First-principles data

As1 Cu5 Mn1 (#123), under 20 GPa by SCAN+rVV10 => mean density of states in a window of roughly ±0.2 eV centred on E_F 0.432 states/eV per atom, spin polarization around the Fermi energy -20.91 %, largest local spin magnetic moment μ_spin 3.885 μ_B
Cd3 Pb2 Sn1 Te6 (#156) by GGA-PBEsol => reflectance (589 nm) 62.93 %, n(589 nm) 4.807, imaginary part of the refractive index at 589 nm 4.260, n(193 nm) 1.262, imaginary part of the refractive index at 193 nm 2.010
Cd5 Ga1 Mn2 (#55) by PET-OMat-S (machine-learned potential) => E_form 0.1 eV per atom
Ca1 Ir1 La1 Zn1 (#38) by PET-OMat-S (machine-learned potential) (remark: without LO-TO splitting) => top zone-centre optical mode 191 cm⁻¹
Bi1 Li1 Mn1 O1 (#51) by r²SCAN+rVV10 => largest local spin magnetic moment μ_spin 3.448 μ_B
C4H5N3O2 (#1), under 3 GPa by optPBE-vdW (remark: doubtful: it relaxed to a cell whose proportions differ from the given one's by over 8%) => calculated band gap 1.7 eV
PtCo3Al4 (P4/mmm), +1.5% uniaxial strain along [110], other dimensions held by r2SCAN meta-GGA => nearest-neighbor distance averaged over all atoms 2.479 Å, shortest bond length from Pt to its first coordination sphere 2.679 Å, distance from platinum to the furthest atom in its first coordination sphere 2.822 Å
Hf1 S1 Te7 Zr3 (#156), +1.6% isotropic strain within the (0001) plane by r²SCAN+D3(BJ) => calculated band gap 0.0 eV
Al1 Hf2 Ni4 Zn1 (#164) by DFT-LDA => E_form -0.6 eV per atom
Br2 Ca3 Fe2 O5 (#139) by MACE-MPA-0 (machine-learned potential) => bulk modulus K 46 GPa
Li2MnSnSe4 (I-4), +3% biaxial strain in the (110) plane, other dimensions held by r2SCAN meta-GGA (remark: doubtful) => harmonic mean of the directional hole effective masses 0.934 m_e
InGa4P2As3 (Imm2), -3% biaxial strain in the (001) plane by HSE06 hybrid DFT => cell volume per atom 22 Å3/atom
GaAl2P3 (P3m1) by GLLB-SC => calculated band gap 2.7 eV
Ag3 Ti2 (#63) by GGA-PBEsol => net spin moment 0.4 μB/atom
Ce2Ru2Al2C (C2/m), -1% uniaxial strain along [100] by HSEsol => calculated band gap 0.0 eV
Al3 Fe1 Ru4 (#123), -2.25% [001] uniaxial strain by r2SCAN meta-GGA => cell volume per atom 13 Å3/atom